Q: What does HISS give for Co2TaAl3 [#65]?
A: The density of states within about 0.2 eV of the Fermi level is 0.415 states/eV per atom.